Computed values

Within HSE06, ScLa3S4 [Cmmm] (in the unit cell of La3YS4) is found to have a density of states within about 0.2 eV of the Fermi level of 0.471 states/eV per atom.
Within MS2, WC-type MoN [P-6m2] is found to have a density of states within about 0.2 eV of the Fermi level of 0.545 states/eV per atom and a mean Fermi velocity of 6.384 10⁵ m/s.
Within rVV10, TlGa3O4Cl4 [Fmm2] is found to have a mean electron mass of 0.29 electron masses.
Within PET-MAD-S 1.6 (machine-learned potential), PtRuW2 [P4/mmm] is found to have a shear modulus (Hill average) of 150.6 GPa, a Young's modulus (Hill average) of 386.3 GPa, an elastic constant C11 of 428.3 GPa, an elastic constant C12 of 268.2 GPa, an elastic constant C13 of 193.0 GPa and an elastic constant C33 of 498.1 GPa.
Sn3CuBa [I4mm] was studied in PBEsol (remark: without LO-TO splitting), where its top optical phonon equals 179 cm⁻¹.
Within HSE06, MgRaPH [P3m1] ((0001) biaxial strain, ε = +0.5%) (remark: without LO-TO splitting) is found to have a top optical phonon of 1014 cm⁻¹.
HfIn3N4 [Pm-3m] (-0.8% biaxial strain in the (110) plane) was studied in HSE06, where its lowest optical phonon at the zone centre (negative if imaginary) equals 108.0 cm⁻¹.
Within HSE06, Cs2TiBr5I [I4mm] is found to have an energy of formation of -1.67 eV per atom.
Within PBEsol, Ru3Zn2Si [Cmmm] is found to have a lowest optical phonon at the zone centre (negative if imaginary) of 66.33 cm⁻¹.
Co2MoMn [P4/mmm] was studied in r2SCAN (remark: doubtful), where its calculated band gap equals 0.00 eV.
NaCl-type SrO ((110) biaxial strain, ε = +2.4%) was studied in PBEsol+D3, where its energy relative to the unstrained cell equals 11.70 meV/atom and its mean in-plane stress, positive in tension equals 4.530 GPa.
PtSeTe [P-3m1] was studied in r2SCAN+D3(BJ), where its volume equals 22.5 Å³ per atom.